With PBEsol on r²SCAN geometries, we obtain for interstitial Co diffusion in molybdenum mononitride (Pnma) (lattice constants b < c < a) (remark: not checked against measurements; the perfect host can distort, which makes this less sure) an activation energy for migration in the [010] direction of 3.40 eV, a migration energy for three-dimensional diffusion of 3.82 eV and a transition-state solution energy of Co, highest saddle, vs. elemental bulk Co of 6.82 eV. With ωB97M-V//ωB97X-D3(BJ), we obtain for the process AlFBr(g) + e⁻ → AlF(g) + Br⁺(g) + 2e⁻ (remark: not checked against measurements) a thermochemical reaction threshold ΔE(0 K) of 13.69 eV. Calculations on the gas-phase ion-pair formation e⁻ + c-C4H2F6 → C4HF6⁺ (SMILES FC1(F)[CH]C(F)(F)C1(F)F) (rearranged) + H⁻ + e⁻ (parent molecule: 1,1,2,2,3,3-hexafluorocyclobutane) with PBE0-D3(BJ)//ωB97X-D3(BJ) (remark: not checked against measurements) yield a thermochemical reaction threshold ΔE(0 K) of 12.09 eV. Calculations on gaseous PCl2(SH) (name: dichloro(sulfanyl)phosphine) with ωB97X-D3(BJ) yield a ZPE of 0.370 eV, a minimum harmonic frequency ω$_{min}$ of 125 1/cm and a maximum harmonic wavenumber ν̃_max of 2743 1/cm. Calculations on an O atom (bonded to C and Al, and to Al of the surface) of intact adsorbed AlMe2(OiPr) on bare NiAl (110) substrate (adsorption density 1.08 nm⁻²) with r²SCAN on r²SCAN+rVV10 geometries yield a ground-state QTAIM charge of O of -1.48 e, a QTAIM charge of O in the presence of the core hole, including the hole's charge of -0.88 e and a change in adsorbate Bader electron population from the ground state to the core-hole state (overestimates electron transfer) of 0.35. With PW6B95-D3(BJ)//ωB97X-D3(BJ), we obtain for the gas-phase ligand-exchange reaction WF$_6$ + SiH$_2$Cl$_2$ → WHF$_5$ + SiHCl$_2$F (remark: not checked against measurements) a reaction enthalpy ΔH$_r$ (298 K) of 28.0 kJ mol⁻¹. With LAK on r²SCAN geometries, we obtain for an In atom (neighbours O at 2.18, 2.19, 2.20, 2.21, 2.24 and 2.27 Å; nearest metal Ga at 2.98 Å; 5.17 Å from the defect) at an O vacancy (charge +1; the missing O was bonded to 1 In and 2 Ga; nearest metals Ga at 1.8 Å, Ga at 2.3 Å, In at 3.3 Å, In at 3.3 Å and Ga at 3.5 Å) in amorphous In-Ga-Zn oxide (In:Ga:Zn = 1:2:1) (remark: a learned potential made the glass; this form is never the stable one in HSE06) an integrated s spin density within the atom's PAW sphere of 0.002 electrons, a p spin population ρ$_p$ inside the atom's PAW sphere of 0.001 electrons and a d component of the site-projected spin magnetisation (PAW sphere) of 0.000 electrons. Calculations on the initial uptake of bis(ethylcyclopentadienyl)ruthenium after the inhibitor (dimethylamino)trimethylsilane (100 Pa; a full layer wherever it stays) on bare Ru(0001) as against amorphous HfO$_2$ with 6.7 × 10¹⁴ OH/cm² (gas-phase precursor at a pressure of 10 Pa) with transition-state theory on r²SCAN+rVV10 (no better than guessing on published processes) (remark: this method missed its lab check on sticking probabilities; first steps on ideal surfaces, not a film's selectivity; one patch of a glass that a learned potential made; this approach missed its lab check on selectivity; uptake on HfO2 is rough; uptake on Ru(0001) is rough) yield a log10 of the uptake rate ratio of Ru(0001) to HfO$_2$ at 150 °C of 27.7 and a log10 of the uptake rate ratio of Ru(0001) to HfO$_2$ at 250 °C of 22.3.